At the transition-state theory on rev-vdW-DF2//r2SCAN+rVV10 level, the reaction Hf(OtBu)4 → C16H35HfO4* + H* (by C-H scission; Hf(OtBu)4 = tetrakis(tert-butoxo)hafnium) at a full inhibitor layer of butanal (bound by butanal → C4H7O* + ½ H2; 4.0 per nm²) on clean W(110) (1.48 nm² cell, gas at 10 Pa) (remark: not checked against measurements; assumes that the H is carried off; with estimated vibrations) shows a log10 of the net turnover frequency in s⁻¹ at 150 °C, neglecting competing reactions of -29.7, a log10 of the net turnover frequency in s⁻¹ at 250 °C, neglecting competing reactions of -25.4 and a log10 of the net turnover frequency in s⁻¹ at 350 °C, neglecting competing reactions of -22.5.
According to transition-state theory on rev-vdW-DF2//r2SCAN+rVV10, the reaction [C2H2N3]* + MoCl5 → Cl* + [C2H2N3]MoCl4 at a full inhibitor layer of 1,2,4-triazole (bound by triazole + NH2* → C2H2N3* + NH3; 3.4 per nm²) on amorphous Si$_{3}$N$_{4}$ with 4.3×10¹⁴ cm⁻² NH$_{2}$ and 4.3×10¹⁴ cm⁻² NH (1.16 nm² cell, gas at 10 Pa) (remark: not checked against measurements; from a constrained structure, not a true saddle; its edge-sharing tetrahedra may be unusually reactive; one patch of a glass that a learned potential made; the slab has a lower form; with estimated vibrations) has a log10 of the net turnover frequency in s⁻¹ at 250 °C, neglecting competing reactions of -12.3, a log10 of the net turnover frequency in s⁻¹ at 400 °C, neglecting competing reactions of -10.0 and a log10 of the net turnover frequency in s⁻¹ at 550 °C, neglecting competing reactions of -8.6.
At the transition-state theory on HSE06-D3(BJ)//r2SCAN+rVV10 level, the reaction C5H9O2* + H2 → tBuCOOH + H* at a full inhibitor layer of pivalic acid (bound by tBuCOOH + OH* → C5H9O2* + H2O; 3.6 per nm²) on OH-terminated amorphous Al$_{2}$O$_{3}$ (7.2 OH nm⁻²) (1.11 nm² cell, gas at 10 Pa) (remark: r2SCAN+rVV10 missed its lab check on layers' densities and losses; a higher saddle may lie on the way; one patch of a glass that a learned potential made; the loss may only thin the layer; the slab has a lower form) shows a log10 of the net turnover frequency in s⁻¹ at 150 °C, neglecting competing reactions of -16.3, a log10 of the net turnover frequency in s⁻¹ at 250 °C, neglecting competing reactions of -11.6, a log10 of the net turnover frequency in s⁻¹ at 350 °C, neglecting competing reactions of -8.6 and a log10 of the net turnover frequency in s⁻¹ at 450 °C, neglecting competing reactions of -6.7.
At the transition-state theory on r2SCAN+rVV10 level, the reaction toluidine → C7H8N* + H* (by C-H scission, with the H going to the surface's N; toluidine = p-toluidine) on bare TiN(100) slab (1.16 nm² cell, gas at 10 Pa) (remark: this method missed its lab check on sticking probabilities; the product can fall back, so it assumes a further step that takes 1 s; with estimated vibrations) shows a log10 of the net turnover frequency in s⁻¹ at 150 °C, neglecting competing reactions of -11.4, a log10 of the net turnover frequency in s⁻¹ at 250 °C, neglecting competing reactions of -9.7, a log10 of the net turnover frequency in s⁻¹ at 350 °C, neglecting competing reactions of -10.3 and a log10 of the net turnover frequency in s⁻¹ at 450 °C, neglecting competing reactions of -10.8.
At the transition-state theory on rev-vdW-DF2//r2SCAN+rVV10 level, the reaction MoO2Cl2 → MoO2Cl2* (between the inhibitors) at a full inhibitor layer of trimethoxy(propyl)silane (bound by Si(nPr)(OMe)3 → SiC5H13O2* + CH2O* + ½ H2; 2.0 per nm²) on clean Mo(110) (1.54 nm² cell, gas at 10 Pa) (remark: not checked against measurements; from a constrained structure, not a true saddle; the adsorbed precursor is ionized, so this holds only at about one per cell; the top may be a constrained point on the way into the layer; with estimated vibrations) shows a log10 of the net turnover frequency in s⁻¹ at 250 °C, neglecting competing reactions of 4.2, a log10 of the net turnover frequency in s⁻¹ at 400 °C, neglecting competing reactions of 3.7 and a log10 of the net turnover frequency in s⁻¹ at 550 °C, neglecting competing reactions of 3.1.
According to transition-state theory on optB88-vdW//r2SCAN+rVV10, the reaction CoCp(CO)2 → Co(C5H5)(CO)* + CO (CoCp(CO)2 = dicarbonyl(cyclopentadienyl)cobalt) at a full inhibitor layer of bis(dimethylamino)dimethylsilane (bound by SiMe2(NMe2)2 + H* → SiC4H12N* + C2H7N; 0.7 per nm²) on methylated amorphous SiO2 (a model of SiOCH), with 2.8 Si-CH3 and 1.4 OH per nm² (1.45 nm² cell, gas at 10 Pa) (remark: not checked against measurements; one patch of a glass that a learned potential made; the slab may have a lower form; with estimated vibrations) has a log10 of the net turnover frequency in s⁻¹ at 150 °C, neglecting competing reactions of -21.5, a log10 of the net turnover frequency in s⁻¹ at 250 °C, neglecting competing reactions of -17.5 and a log10 of the net turnover frequency in s⁻¹ at 350 °C, neglecting competing reactions of -14.8.
At the transition-state theory on optB88-vdW//r2SCAN+rVV10 level, the reaction Hf(OiPr)4 → Hf(OiPr)3* + OiPr* (Hf(OiPr)4 = tetraisopropoxohafnium) at a full inhibitor layer of acetylacetone (enol) (bound by Hacac → C5H7O2* + ½ H2; 2.7 per nm²), less one molecule per cell, on clean Cu(111) (1.48 nm² cell, gas at 10 Pa) (remark: not checked against measurements; a product has no bond to the surface, and might desorb; from a constrained structure, not a true saddle; the inhibitors move aside, over an unknown barrier; the product can fall back, so it assumes a further step that takes 1 s; with estimated vibrations) shows a log10 of the net turnover frequency in s⁻¹ at 150 °C, neglecting competing reactions of -0.1, a log10 of the net turnover frequency in s⁻¹ at 250 °C, neglecting competing reactions of -0.9 and a log10 of the net turnover frequency in s⁻¹ at 350 °C, neglecting competing reactions of -1.4.
According to transition-state theory on r2SCAN+rVV10, the reaction Hf(NMe2)4 → C8H23HfN4* + H* (by C-H scission; Hf(NMe2)4 = tetrakis(dimethylamido)hafnium) at a full inhibitor layer of (dimethylamino)trimethylsilane (bound by SiMe3(NMe2) → SiC5H14N* + ½ H2; 1.9 per nm²), less one molecule per cell, on clean Ru(0001) (1.57 nm² cell, gas at 10 Pa) (remark: not checked against measurements; an unconfirmed saddle; the inhibitors move aside, over an unknown barrier; with estimated vibrations) has a log10 of the net turnover frequency in s⁻¹ at 150 °C, neglecting competing reactions of 4.1, a log10 of the net turnover frequency in s⁻¹ at 250 °C, neglecting competing reactions of 4.1 and a log10 of the net turnover frequency in s⁻¹ at 350 °C, neglecting competing reactions of 4.0.
According to transition-state theory on rev-vdW-DF2//r2SCAN+rVV10, the reaction F* + aniline → NHPh* + HF on amorphous HfO$_{2}$ slab terminated by 6.7 F per nm² (1.19 nm² cell, gas at 10 Pa) (remark: this method missed its lab check on sticking probabilities; includes a rearrangement of the surface; one patch of a glass that a learned potential made; the slab has a lower form) has a log10 of the net turnover frequency in s⁻¹ at 150 °C, neglecting competing reactions of -13.7, a log10 of the net turnover frequency in s⁻¹ at 250 °C, neglecting competing reactions of -9.8, a log10 of the net turnover frequency in s⁻¹ at 350 °C, neglecting competing reactions of -8.2 and a log10 of the net turnover frequency in s⁻¹ at 450 °C, neglecting competing reactions of -7.1.
According to transition-state theory on optB88-vdW//r2SCAN+rVV10, the reaction [C4H9S]* + MoCl5 → Cl* + [C4H9S]MoCl4 at a full inhibitor layer of butanethiol (bound by BuSH + OH* → C4H9S* + H2O; 3.1 per nm²) on OH-terminated amorphous Ta$_{2}$O$_{5}$ (4.7 OH nm⁻²) (1.27 nm² cell, gas at 10 Pa) (remark: not checked against measurements; a higher saddle may lie on the way; from a constrained structure, not a true saddle; in the adsorbed product the ligand only bridges to the surface; one patch of a glass that a learned potential made; other bonds change too; the products lie above the transition state; the separated products may be too high; the slab has a lower form; with estimated vibrations) has a log10 of the net turnover frequency in s⁻¹ at 250 °C, neglecting competing reactions of 4.1, a log10 of the net turnover frequency in s⁻¹ at 400 °C, neglecting competing reactions of 4.1 and a log10 of the net turnover frequency in s⁻¹ at 550 °C, neglecting competing reactions of 4.0.